Within LDA, In substituting for Sn (next to 2 Si and 2 Sn) in Sn4Ge3Si9 (space group Pm) (1 in 8) (remark: doubtful: it includes the strain energy of another functional's geometry) is found to have a substitutional energy of 0.36 eV.